Calculated properties

DFT-r2SCAN gives GaBiSe2Te (space group P3m1) (remark: doubtful: it includes the strain energy of another functional's geometry) an enthalpy of formation of -0.35 eV atom⁻¹.